Mg4Zn3O7 (space group I4/mmm, #139)
functional: HISS
calculated widest gap near the Fermi level: 4.867 eV
calculated gap between filled and empty levels: 4.867 eV

ZrPdPtSi2 (space group I-4m2, #119)
functional: GGA-PBEsol
density of states within about 0.4 eV of the Fermi level: 0.541 states/eV per atom
energy of mixing from ZrPt2Si2 and ZrPd2Si2 in the I4/mmm structure: -14.00 meV/atom